| crystal | symmetry | functional | magnetic moment [Bohr magnetons per atom] |
|---|---|---|---|
| C1 Nb1 Sn1 V1 | No. 164 | DFT (r2SCAN) | 0.00 |